Calculated properties

Formula & Space group & Theory & Remark & ΔE_f [eV per atom] \\
\hline
GaWCN & P3m1, #156 & MS2 & doubtful: it includes the strain energy of another functional's geometry & 0.2 \\
HfCo2In & Fm-3m, #225 & SevenNet-l3i5 (machine-learned potential) & - & -0.3 \\
Cu2InScO4 & P2/m & MS0 & - & -1.9 \\
CsRb3K2Tl2Te4 & Pm, #6 & PET-OMat-S (machine-learned potential) & - & -0.8 \\
In4LaY & F-43m & rSCAN & doubtful: it includes the strain energy of another functional's geometry & -0.6 \\
SrPbCdO2ICl & Cm, #8 & MACE-MPA-0 (machine-learned potential) & - & -1.7 \\
Sr2Pt3Sn & R-3m, #166 & PET-OMat-S (machine-learned potential) & - & -0.8 \\
Ti2CO & I4_1/amd, #141 & DFT-r2SCAN & - & -2.0 \\
Rb2InScS4 & P2/m, #10 & DFT-PBEsol & - & -1.3 \\
Rb2HfFBr5 & I4mm, #107 & DFT-r2SCAN & - & -2.3 \\
K2LuAlO4 & P2/m, #10 & DFT-r2SCAN & - & -2.7 \\
HfMoZn4 & F-43m, #216 & SevenNet-0 (machine-learned potential) & - & -0.2 \\
CaZn2AlSi & Imm2, #44 & optB86b-vdW & - & -0.4 \\
NbSe & P63/mmc & DFT-PBEsol & - & -0.7 \\
CsRbLi2ZrSe4 & P2, #3 & PET-OMAD-S+D3(BJ) (machine-learned potential) & - & -1.3 \\
SrPtNi & Imma, #74 & DFT-HSE06 & - & -0.5 \\
ordered Zr0.25Ti0.75S2 & R-3m, #166 & r²SCAN+rVV10 & doubtful: it includes the strain energy of another functional's geometry & -1.6 \\
CaPbCdO2Cl2 & Cm, #8 & SevenNet-l3i5 (machine-learned potential) & - & -1.7 \\
ScAlGe & Cmcm, #63 & r²SCAN-L & - & -0.6 \\
Ga2NP & P3m1 & DFT-PBEsol & - & -0.2 \\
Al2B2PAs3 & Cm, #8 & DFT (LDA) & doubtful: it includes the strain energy of another functional's geometry & -0.1 \\
Hg4SSe3 & Cm & DFT (LDA) & doubtful: it includes the strain energy of another functional's geometry & -0.2 \\
MnPtNi2 & P4/mmm, #123 & RPA@PBEsol & doubtful: it includes the strain energy of another functional's geometry & -0.3 \\
Mn8CN & Fm-3m, #225 & DFT (LDA) & doubtful: it includes the strain energy of another functional's geometry & 0.4 \\
CdBe2Zn2Se5 & R3m, #160 & DFT-r2SCAN & - & -0.8 \\
RbKPdC2 & P3m1, #156 & RPA@r²SCAN & - & -0.1 \\
InGa3Al2As6 & Cm & DFT-PBEsol & - & -0.3 \\
ScZrP2 & R-3m & TM & - & -1.5 \\
RbBaAs & P4/nmm, #129 & DFT-PBEsol & - & -0.7 \\
Li2TlInI4 & P2/m & r²SCAN+rVV10 & - & -1.2 \\
GeSbTe3 & R-3 & HSE06+D3(BJ) & - & -0.1 \\
ordered Ga0.5In0.5Bi & R3m, #160 & vdW-DF3-opt1 & - & 0.1 \\